- WSSe (P-6m2): rVV10 mean atomic volume 19.9 Å³/atom
- hexagonal V2NSb (P6_3/mmc), on the lattice of V2NAs: r2SCAN average DOS within approximately ±0.2 eV of the Fermi level 0.992 states/eV per atom
- cubic HfZnNiAl (F-43m): LDA calculated band gap E_g 0.00 eV
- trigonal HfNb2Au9 (P-3m1): r2SCAN+D3(BJ)-ATM (remark: doubtful: a missing or small moment may come from starting with too little spin, or none) E_f 0.09 eV atom⁻¹
- tetragonal NiAu (P4/nmm), at 8 GPa: PET-OMat-S (machine-learned potential) softest optical mode frequency at q = 0 (negative if unstable) 82.05 1/cm
- rhombohedral TiSn3S5Se3 (R3m): HSE06 calculated band gap E_g 1.02 eV
- ScTaO4 (I-4m2): LDA (remark: without LO-TO splitting) highest Γ-point phonon frequency 693 1/cm
- YSc2InN4 (I4/mmm), +2% uniaxial strain along [110]: evGW0@r2SCAN calculated band gap E_g 1.71 eV
- Rb3AuBr2 (I4/mmm): PBEsol (remark: without LO-TO splitting) highest Γ-point phonon frequency 86 1/cm
- TiW5Si4 (P4/mmm): PBEsol mean atomic volume 14.3 Å³/atom
- K3ZnF6 (P-1): r2SCAN E_f -2.60 eV atom⁻¹
- orthorhombic SrLaPd4As4 (Cmmm): PBEsol mean atomic volume 19.2 Å³/atom
- monoclinic Mg2Pb4S3Se3 (Cm): PBEsol v_t (polycrystal) 2.042 km s⁻¹, θ_D from the mean sound velocity 234.3 K
- cubic Si4C3Ge (P-43m), at 1.5 GPa: PET-OMAD-S (machine-learned potential) (remark: metallic, and in good metals electrons carry most of the heat; the lattice part leaves out scattering by electrons, so may be too high) isotropic average of the lattice thermal conductivity tensor at 300 K 71.47 W m⁻¹ K⁻¹, Tr(κ_L)/3 at 300 K with zero isotopic mass variance 86.18 W m⁻¹ K⁻¹
- Ni6In2C (Fm-3m): MS-PBEl mean atomic volume 11.8 Å³/atom
- tetragonal Ru3NiSi2 (P-4m2): PET-OMat-S (machine-learned potential) E_f -0.20 eV atom⁻¹